{"compound": "orthorhombic MgIrSn2", "space_group": "Cmcm", "method": "PET-OMat-S (machine-learned potential)", "remark": "without LO-TO splitting", "maximum zone-center phonon frequency (no LO-TO splitting) [cm^-1]": 217}
{"compound": "rhombohedral Mn7Co", "space_group": "R-3m", "method": "SevenNet-0 (machine-learned potential)", "remark": "without LO-TO splitting", "maximum zone-center phonon frequency (no LO-TO splitting) [cm^-1]": 223}
{"compound": "cubic TaCoCu4", "space_group": "F-43m", "method": "hybrid DFT (HSE06)", "remark": "without LO-TO splitting", "maximum zone-center phonon frequency (no LO-TO splitting) [cm^-1]": 406}
{"compound": "TiRhCo2", "space_group": "P4/mmm", "method": "DFT (PBEsol)", "remark": "without LO-TO splitting", "maximum zone-center phonon frequency (no LO-TO splitting) [cm^-1]": 270}